Calculated properties

We ran DFT-PBEsol on ZnCd2Hg3S3Te3 (Cm) (-1% biaxial strain in the (001) plane) and found that its energy difference ΔE with respect to the unstrained lattice is 1.507 meV per atom and its mean in-plane normal stress in the tension-positive convention is -0.870 GPa. When MoHfN$_2$ (No. 164) ((0001)-plane biaxial strain: +2%, cell clamped out of plane) is calculated with DFT (LDA) (remark: doubtful), the energy difference ΔE with respect to the unstrained lattice is 17.62 meV per atom. When rock-salt InN (No. 225) (+1.6% axial strain in the [001] direction) is calculated with GFN1-xTB (tight binding), the energy difference ΔE with respect to the unstrained lattice is 3.317 meV per atom and the tension-positive uniaxial stress is 4.159 GPa. When Ti$_2$NbHfSi$_4$ (No. 47) ((100) biaxial strain, ε = +1.5%) is calculated with MACE-MPA-0 (machine-learned potential), the energy difference ΔE with respect to the unstrained lattice is 3.846 meV per atom and the mean in-plane normal stress in the tension-positive convention is 2.535 GPa. When FeNiTe2 (P-3m1) (-3.6% biaxial strain in the (11-20) plane) is calculated with SevenNet-0 (machine-learned potential), the energy difference ΔE with respect to the unstrained lattice is 18.35 meV per atom and the mean in-plane normal stress in the tension-positive convention is -4.639 GPa. We ran PET-OMAD-S (machine-learned potential) on cubic AlLaO$_3$ ((111) biaxial strain, ε = -1%) and found that its energy difference ΔE with respect to the unstrained lattice is 2.956 meV per atom and its mean in-plane normal stress in the tension-positive convention is -4.468 GPa. We ran PET-OMat-S (machine-learned potential) on orthorhombic tridymite (SiO2) (C2221) (-2.4% biaxial strain in the (100) plane, other dimensions held) and found that its energy difference ΔE with respect to the unstrained lattice is 5.604 meV per atom and its mean in-plane normal stress in the tension-positive convention is -2.433 GPa. When zinc-blende BeO ((111) biaxial strain, ε = +1.6%) is calculated with PET-OMat-S (machine-learned potential), the energy difference ΔE with respect to the unstrained lattice is 5.806 meV per atom and the mean in-plane normal stress in the tension-positive convention is 7.875 GPa.